Simulation summary

1. NaLi2Bi3S6 [C2/m], +3% biaxial strain in the (010) plane, other dimensions held: DFT (r2SCAN) lowest ω_opt(Γ) (< 0 if imaginary) -100.1 cm⁻¹, ε_∞ (isotropic average) 8.002, static refractive index n(0) averaged over directions 2.829
2. K2BaMgP2O8 [P-3m1]: DFT (PBEsol) lowest ω_opt(Γ) (< 0 if imaginary) 53.58 cm⁻¹, ε_∞ (isotropic average) 2.928, static refractive index n(0) averaged over directions 1.711, Δn (n_e − n_o) -0.001
3. Zr4CAs4 [I4/mmm], -1.2% biaxial strain in the (001) plane: DFT (PBEsol) lowest ω_opt(Γ) (< 0 if imaginary) -73.01 cm⁻¹
4. HfCrN2 [P-3m1]: PET-OMat-S (machine-learned potential) lowest ω_opt(Γ) (< 0 if imaginary) 143.8 cm⁻¹
5. Fe4Ni [R-3m]: SevenNet-0 (machine-learned potential) lowest ω_opt(Γ) (< 0 if imaginary) 71.34 cm⁻¹
6. Na2PtO2 [Immm], +1.2% biaxial strain in the (001) plane: PET-OMAD-S (machine-learned potential) lowest ω_opt(Γ) (< 0 if imaginary) 126.2 cm⁻¹
7. 1T-tin diselenide, +3% uniaxial strain along [1-100], other dimensions held: PBE+D3(BJ) lowest ω_opt(Γ) (< 0 if imaginary) 120.2 cm⁻¹
8. MgAl2 [Fd-3m], +1.5% biaxial strain in the (001) plane: MEAM (force field) lowest ω_opt(Γ) (< 0 if imaginary) 119.8 cm⁻¹
9. Al2CS [R3m], +0.5% uniaxial strain along [1-100]: DFT (PBE) lowest ω_opt(Γ) (< 0 if imaginary) 146.3 cm⁻¹
10. AgAu3O2 [R-3m]: AM05 lowest ω_opt(Γ) (< 0 if imaginary) 66.07 cm⁻¹
11. molybdenum ditelluride, two-dimensional (2D) nanosheet, -1.6% uniaxial strain in its plane, at right angles to a shortest lattice vector: DFT (r2SCAN) lowest ω_opt(Γ) (< 0 if imaginary) 117.5 cm⁻¹
12. cadmium oxide [F-43m], +1.5% biaxial strain in the (001) plane: DFT (PBEsol) lowest ω_opt(Γ) (< 0 if imaginary) 319.2 cm⁻¹
13. Fe3Co2Mn [Cmmm]: MACE-MPA-0 (machine-learned potential) lowest ω_opt(Γ) (< 0 if imaginary) 108.2 cm⁻¹
14. GeSi2 [Imm2], +1.6% biaxial strain in the (001) plane, other dimensions held: DFT (LDA) lowest ω_opt(Γ) (< 0 if imaginary) 106.9 cm⁻¹
15. RbLaIrO4 [I4mm]: MACE-MPA-0 (machine-learned potential) lowest ω_opt(Γ) (< 0 if imaginary) -34.63 cm⁻¹
16. Zn3SeTe2 [I-4m2]: r2SCAN+rVV10+SOC lowest ω_opt(Γ) (< 0 if imaginary) 52.44 cm⁻¹
17. TiReSi [P-62m], +2% uniaxial strain along [0001]: DFT (r2SCAN) lowest ω_opt(Γ) (< 0 if imaginary) 147.6 cm⁻¹
18. lonsdaleite (C) [P63/mmc], +1% biaxial strain in the (0001) plane: LCBOP (force field) lowest ω_opt(Γ) (< 0 if imaginary) 691.9 cm⁻¹
19. Ti [P6/mmm], at 8 GPa: GFN1-xTB (tight binding) lowest ω_opt(Γ) (< 0 if imaginary) -77.01 cm⁻¹
20. YAl3N4 [P3m1], on the lattice of ScAl3N4: DFT (PBEsol) lowest ω_opt(Γ) (< 0 if imaginary) 71.67 cm⁻¹, ε_∞ (isotropic average) 5.769, static refractive index n(0) averaged over directions 2.402, Δn (n_e − n_o) -0.120
21. wurtzite indium antimonide [P63mc], at 0.5 GPa: MACE-MPA-0 (machine-learned potential) lowest ω_opt(Γ) (< 0 if imaginary) 34.23 cm⁻¹
22. TaNbSi [P3m1]: PET-OMAD-S (machine-learned potential) lowest ω_opt(Γ) (< 0 if imaginary) 152.6 cm⁻¹
23. Zr2TiSe6 [P-3m1]: MACE-MPA-0 (machine-learned potential) lowest ω_opt(Γ) (< 0 if imaginary) 33.87 cm⁻¹
24. CsAu3Se2 [P-3m1]: DFT (r2SCAN) lowest ω_opt(Γ) (< 0 if imaginary) 35.02 cm⁻¹